DFT results

1. bare TiN(100), reaction MoCl5 → MoCl4* + Cl* at a full inhibitor layer of benzotriazole (bound by benzotriazole → C6H4N3* + ½ H2; 5.0 per nm²), 1.78 nm² cell, gas at 10 Pa: transition-state theory on r²SCAN+rVV10 (remark: not checked against measurements; from a constrained structure, not a true saddle; its electronic state is in doubt; the adsorbed precursor is ionized, so this holds only at about one per cell; the final products' energy is unknown; with estimated vibrations) log10 of the net rate per site in s⁻¹, ignoring competing reactions (250 °C) -35.0, log10 of the net rate per site in s⁻¹, ignoring competing reactions (400 °C) -27.7, log10 of the net rate per site in s⁻¹, ignoring competing reactions (550 °C) -23.1
2. clean GaN(10-10) surface with an adsorbed Ta_4 cluster, unreacted with the surface: r²SCAN+rVV10 (remark: this method missed its lab check; rests on an intact structure that is metastable against reacting with the surface; the flat form isn't level) energy of the heaped or upright form less the flat-lying form 2.05 eV